Computed values

rev-vdW-DF2 predicts that TaBr₃(ads) on TaSi₂(101̄2) with Si termination (remark: the surface itself rearranges) has a d_min(Ta–Si), adsorbate Ta to surface Si of 2.58 angstrom, a minimum Ta-Ta bond length between adsorbate and surface of 2.96 angstrom, a d_min(Br–Ta), adsorbate Br to surface Ta of 2.72 angstrom and a longest intra-adsorbate Ta-Br bond length of 2.65 angstrom.